DFT results

| Formula | Case | Functional | Remark | Result |
|---|---|---|---|---|
| low-density amorphous structure of InGaZnO$_{4}$ at 5.53 grams per cubic centimetre | O atom (bonded to 2 In and 2 Zn at 2.02 to 2.22 Å), quenched structure 6, no defects | r2SCAN | such values missed their lab check; a learned potential made the glass | quadrupole coupling C_Q of ¹⁷O 1.47 MHz; field-gradient asymmetry η 0.18 |
| amorphous Ga-Zn oxide (Ga:Zn = 1:5) | O atom (bonded to 1 Ga and 3 Zn; to 1 Ga and 2 Zn without the defect; 3.93 Å from the defect) at an O vacancy (charge +2; the missing O was bonded to 4 Zn; nearest metals Zn at 1.9 Å, Zn at 2.4 Å, Zn at 2.7 Å, Zn at 2.8 Å and Ga at 3.1 Å) | HSE06 on r2SCAN geometries | such values missed their lab check; a learned potential made the glass; includes a lasting rearrangement of the glass; the sign means little, as η is near 1 | quadrupole coupling C_Q of ¹⁷O -3.00 MHz |
| amorphous In-Ga-Zn oxide (In:Ga:Zn = 2:3:1) | O atom (bonded to 1 In and 2 Ga; 2.82 Å from the defect) at an O vacancy (charge +2; the missing O was bonded to 1 In and 2 Ga; nearest metals In at 2.1 Å, Ga at 2.3 Å, Ga at 2.5 Å, Ga at 2.6 Å and Ga at 3.5 Å) | LAK on r2SCAN geometries | such values missed their lab check; a learned potential made the glass; the sign means little, as η is near 1 | quadrupole coupling C_Q of ¹⁷O 5.21 MHz |
| amorphous indium gallium zinc oxide with an atomic ratio of In:Ga:Zn = 1:3:6 | O atom (bonded to 3 Ga; 2.83 Å from the defect) at an O vacancy holding one H (charge -1; as H on metal; the missing O was bonded to 1 Ga and 3 Zn; nearest metals Ga at 1.7 Å, Zn at 2.0 Å, Zn at 2.7 Å, Zn at 3.1 Å and Zn at 3.2 Å) | HSE06 on r2SCAN geometries | such values missed their lab check; a learned potential made the glass; it may ionize in a larger cell; metals trap two of the electrons, and in HSE06 such forms are almost never as stable as charge +1 | quadrupole coupling C_Q of ¹⁷O 5.57 MHz |
| amorphous ternary oxide containing indium and gallium in a mole ratio of 1 to 5 | O atom (bonded to 2 In and 2 Ga; 3.66 Å from the defect) at an O vacancy (charge +2; the missing O was bonded to 3 Ga; nearest metals Ga at 2.0 Å, Ga at 2.1 Å, Ga at 2.5 Å, In at 3.0 Å and Ga at 3.3 Å) | LAK on r2SCAN geometries | such values missed their lab check; a learned potential made the glass | quadrupole coupling C_Q of ¹⁷O 1.71 MHz |
| amorphous ternary oxide containing gallium and zinc in a mole ratio of 1 to 1 | O atom (bonded to 1 Ga and 3 Zn; 2.96 Å from the defect) at an O vacancy (charge +2; the missing O was bonded to 1 Ga and 3 Zn; nearest metals Ga at 2.1 Å, Zn at 2.2 Å, Zn at 2.2 Å, Zn at 2.2 Å and Ga at 3.0 Å) | HSE06 on r2SCAN geometries | such values missed their lab check; a learned potential made the glass; includes a lasting rearrangement of the glass; the sign means little, as η is near 1 | quadrupole coupling C_Q of ¹⁷O -2.01 MHz |
| amorphous indium gallium zinc oxide with an atomic ratio of In:Ga:Zn = 4:2:3 | O atom (bonded to 1 In and 2 Zn; 3.31 Å from the defect) at an O vacancy holding one H (charge -1; as H on metal; the missing O was bonded to 2 In and 2 Zn; nearest metals Zn at 1.8 Å, Zn at 1.9 Å, In at 2.1 Å, In at 2.5 Å and Zn at 3.6 Å) | LAK on r2SCAN geometries | such values missed their lab check; a learned potential made the glass; it may ionize in a larger cell; metals trap two of the electrons, and in HSE06 such forms are almost never as stable as charge +1 | quadrupole coupling C_Q of ¹⁷O 5.19 MHz |
| am-Ga$_{2}$O$_{3}$ | O atom (bonded to 4 Ga; 3.73 Å from the defect) at interstitial H (charge +1; as a hydroxyl; nearest metals Ga at 2.2 Å, Ga at 2.3 Å, Ga at 2.6 Å, Ga at 2.9 Å and Ga at 2.9 Å) | HSE06 on r2SCAN geometries | such values missed their lab check; a learned potential made the glass; includes a lasting rearrangement of the glass; the sign means little, as η is near 1 | quadrupole coupling C_Q of ¹⁷O -1.30 MHz |
| amorphous indium gallium zinc oxide with an atomic ratio of In:Ga:Zn = 1:1:2 | O atom (bonded to 2 Ga and 1 Zn; 3.75 Å from the defect) at an O vacancy holding one H (charge -1; as H on metal; the missing O was bonded to 2 Ga and 1 Zn; nearest metals Ga at 1.6 Å, Zn at 2.0 Å, In at 3.0 Å, Zn at 3.2 Å and Zn at 3.4 Å) | r2SCAN | such values missed their lab check; a learned potential made the glass; it may ionize in a larger cell; metals trap two of the electrons, and in HSE06 such forms are almost never as stable as charge +1; includes a lasting rearrangement of the glass; the sign means little, as η is near 1 | quadrupole coupling C_Q of ¹⁷O 5.25 MHz; field-gradient asymmetry η 0.92 |
| amorphous indium gallium zinc oxide with an atomic ratio of In:Ga:Zn = 5:1:3 | O atom (bonded to 1 In and 3 Zn; 2.95 Å from the defect) at interstitial H (charge -1; as H on metal; nearest metals Zn at 1.6 Å, Zn at 1.7 Å, Zn at 2.9 Å, In at 2.9 Å and Ga at 3.0 Å) | r2SCAN | such values missed their lab check; a learned potential made the glass; usually not the lowest form at this charge; the sign means little, as η is near 1 | quadrupole coupling C_Q of ¹⁷O -1.89 MHz; field-gradient asymmetry η 0.90 |
| amorphous indium gallium zinc oxide with an atomic ratio of In:Ga:Zn = 3:1:2 | O atom (bonded to 1 In and 2 Ga; 2.52 Å from the defect) at interstitial H (charge +1; as a hydroxyl; nearest metals Ga at 2.7 Å, In at 2.8 Å, In at 2.8 Å, In at 2.8 Å and Zn at 2.9 Å) | r2SCAN | such values missed their lab check; a learned potential made the glass; includes a lasting rearrangement of the glass | quadrupole coupling C_Q of ¹⁷O 4.33 MHz; field-gradient asymmetry η 0.26 |
| amorphous indium gallium zinc oxide with an atomic ratio of In:Ga:Zn = 3:1:1 | O atom (bonded to 4 In; 3.00 Å from the defect) at interstitial H (charge -1; as a hydroxyl; nearest metals In at 2.4 Å, In at 2.5 Å, In at 2.9 Å, Ga at 2.9 Å and Ga at 3.3 Å) | LAK on r2SCAN geometries | such values missed their lab check; a learned potential made the glass; metals trap two of the electrons, and in HSE06 such forms are almost never as stable as charge +1 | quadrupole coupling C_Q of ¹⁷O 3.90 MHz |